{"formula": "orthorhombic Cu₃PSe₄", "sg": "#31", "case": "rhenium on the copper site (Re(Cu)) (site 1 of 2), 1 in 12", "xc": "r2SCAN meta-GGA", "lattice constant a [Å]": 7.623, "lattice constant b [Å]": 6.832, "lattice constant c [Å]": 6.512, "mean distance from the doped site to its 4 nearest neighbours [Å]": 2.315, "change in volume per atom [%]": 3.864}
{"formula": "monoclinic Bi₂In₃Ca", "sg": "#15", "case": "(001) surface, 17.9 Å film", "xc": "HSE12", "remark": "doubtful: the cells may differ in a second way, such as a distortion that only some of them made, so their differences needn't come from the stated change", "work function [eV]": 4.02}